{"compound": "bismuth scandate", "space_group": "R3m", "system": "at a pressure of 5 GPa", "method": "AM05", "remark": "doubtful: it includes the strain energy of another functional's geometry", "enthalpy difference with respect to the R3c structure [meV/atom]": 58.69}
{"compound": "cubic perovskite BiAlO3", "space_group": "Pm-3m", "system": "at 2.5 GPa", "method": "PET-OMAD-S (machine-learned potential)", "enthalpy difference with respect to the R3c structure [meV/atom]": 57.84}
{"compound": "MgPbO3", "space_group": "R-3", "system": "at a pressure of 5 GPa", "method": "PET-OMAD-S+D3(BJ) (machine-learned potential)", "enthalpy difference with respect to the R3c structure [meV/atom]": 21.45}